Computed values

At the rev-vdW-DF2 level, CH3O on Ir(111) with 1.9 preadsorbed MeCp ligands per nm² (simulation cell of 1.61 nm² in the surface plane) shows a shortest bond from adsorbate O to surface Ir of 2.02 Å, a longest C-H bond length within the adsorbate of 1.12 Å and a C-O bond length within the adsorbate of 1.40 Å.